First-principles data

Formula, Symmetry, Case, Method, Magnetic moment of Bi [μB], Relaxation volume [Å³], Shortest Bi-Al distance [Å], Shortest Bi-C distance [Å], Shortest Bi-V distance [Å]
AlCV2, #194, Bi incorporated on the vanadium sublattice, r2SCAN, 0, 15.1, 2.64, 2.65, 2.98